Simulation summary

- cubic CdSc₂O₄ [Fd3̄m]: DFT (PBE) electron effective mass 0.36 mₑ
- monoclinic Au₃In₂Sn [C2/m]: DFT (PBE) (remark: doubtful: it relaxed to a cell whose proportions differ from the given one's by over 8%) D(E) averaged from about 0.2 eV below to about 0.2 eV above E_F 0.354 states/eV per atom
- monoclinic CsSrGa₄H₄ [P2/m]: DFT (PBEsol) average volume per atom 18 Å³ per atom
- trigonal TaVSn₂S₆TeSe [P3m1], under biaxial strain of +2.4% in the (0001) plane: rVV10 a 3.714 Å, c lattice constant 23.94 Å, ρ_calc 5.040 g/cm3, ⟨d_NN⟩ 2.590 Å, shortest S–neighbor distance in the first coordination shell 2.386 Å, distance from S to its farthest first-shell neighbor 2.621 Å
- monoclinic NiWO₄ [P2/c], +2.4% [100] uniaxial strain: DFT (PBE) net magnetic moment μ 0.3 μB/atom
- BaSnO2Se [P4/mmm]: MACE-MPA-0 (machine-learned potential) modulus of rigidity (Hill average) 42.56 GPa, polycrystalline Young's modulus (Hill) 107.3 GPa, elastic stiffness coefficient c11 147.3 GPa, elastic stiffness coefficient c12 76.92 GPa, elastic stiffness coefficient c13 26.26 GPa, elastic stiffness coefficient c33 129.8 GPa
- cubic RuCoAl₂ [Fm3̄m]: DFT (r2SCAN) D(E) averaged from about 0.2 eV below to about 0.2 eV above E_F 0.380 states/eV per atom, mean carrier speed at the Fermi energy 6.042 10⁵ m/s
- orthorhombic Ru₅NiGe₃Si₃ [Imm2]: rSCAN calculated energy band gap 0.0 eV
- cubic Pb₂HfZrO₆ [Fm3̄m]: DFT (PBEsol) calculated energy band gap 2.4 eV
- tetragonal NaInTe₂ [I4/mcm]: GW (G0W0@PBE) calculated energy band gap 1.3 eV
- hexagonal WNbP₂Br₂ [P6̄m2], under biaxial strain of -0.8% in the (0001) plane: rev-vdW-DF2 average volume per atom 19 Å³ per atom
- tetragonal MnFePd₂ [I4̄m2]: PET-OMat-S (machine-learned potential) (remark: not the ground state; without LO-TO splitting) highest Γ-point phonon frequency 229 cm⁻¹
- trigonal Ga₂AlN₃ [P3m1], +1.6% [0001] uniaxial strain: DFT (PBEsol) static relative permittivity 10
- cubic FePt [Pm3̄m]: DFT (PBEsol) (remark: not the ground state) D(E) averaged from about 0.2 eV below to about 0.2 eV above E_F 1.409 states/eV per atom, mean carrier speed at the Fermi energy 3.148 10⁵ m/s, spin polarization near E_F -80.75 %, largest local magnetic moment (spin contribution) 2.939 μB; vs measured: FePt (chemically ordered): ordered moment 2.8 μB (for Fe, neutron diffraction)
- triclinic CdV₂P₄O₁₄ [P1̄]: DFT (r2SCAN) net magnetic moment μ 0.2 μB/atom
- CdZnSe2 [Pmc21]: PET-OMAD-S+D3(BJ) (machine-learned potential) heat of formation -0.5 eV/atom